Q: What does PBE+D3(BJ) give for an atomically thin sheet of HfSSe (P-3m1) (4 ML)?
A: The ionization energy is 5.69 eV.

Q: What does PET-OMAD-S+D3(BJ) (machine-learned potential) give for InGaAlSb3 (P3m1)?
A: The heat of formation is -0.01 eV per atom.

Q: What does DFT (PBE) give for Ga2Al2P3As (Amm2)?
A: The calculated width of the largest electronic gap close to EF is 1.403 eV and the calculated energy separation between the highest filled and lowest empty states is 1.403 eV.

Q: What does DFT (r2SCAN) give for Hg substituting for Ga in InGaAlAs3 (P3m1) (1 in 4)?
A: The calculated width of the largest electronic gap close to EF is 0.564 eV and the calculated energy separation between the highest filled and lowest empty states is 0.000 eV.

Task: estimate the DFT (LDA) result for GaAlNP (P3m1) (remark: doubtful: it includes the strain energy of another functional's geometry).
Answer: heat of formation -0.48 eV per atom

Task: estimate the DFT (r2SCAN) result for In8Ga4PNSb10 (P3m1).
Answer: heat of formation -0.12 eV per atom

Task: estimate the DFT (PBEsol) result for rutile zinc fluoride.
Answer: calculated Eg^dir 3.445 eV
In the lab, ZnF2 (P42/mnm) shows a band gap of 7.0 eV.

Task: estimate the DFT (PBE) result for an In_Cd center in Li2CdPd (Fm-3m) (25% In doping) (remark: doubtful).
Answer: density of states within about 0.4 eV of the Fermi energy 0.304 states/eV per atom

Q: What does DFT (PBEsol) give for Ga6P3SbAs2 (Pm)?
A: The directionally averaged hole effective mass (harmonic mean) is 0.124 m_0, the G_VRH is 44.74 GPa, the polycrystalline Young's modulus (Hill) is 111.2 GPa, the mixing enthalpy with respect to Pm Ga2PAs and Pm Ga2PSb is 11.72 meV per atom, the Poisson's ratio (Hill) is 0.243 and the empirically estimated Vickers hardness is 6.756 GPa.

Task: estimate the DFT (PBE) result for NiAgAl3 (P3m1).
Answer: volumetric mass density 5.199 g/cc, mean nearest-neighbour (NN) spacing 2.488 angstrom, mean separation ⟨d⟩ between silver and its 11 closest neighbors 2.730 angstrom and mean separation ⟨d⟩ between nickel and its 11 closest neighbors 2.648 angstrom

Task: estimate the hybrid DFT (HSE06) result for zinc-blende silicon carbide.
Answer: calculated Eg 2.51 eV
In the lab, it shows a band gap of 2.3 eV (β, sphalerite, 298 K).

Q: What does PBE+D3(BJ) give for I-gold(I) bromide?
A: The highest Γ-point phonon frequency of the simulation cell is 237.0 1/cm.